Computed values

We ran r2SCAN+rVV10 with HSE06 band edges on AlGaAs2(100) [P-4m2] [zincblende (110)] on HfO2(110) [Fm-3m] and found that its valence offset (film less substrate) is 3.65 eV and its conduction offset (film less substrate) is -0.0300 eV.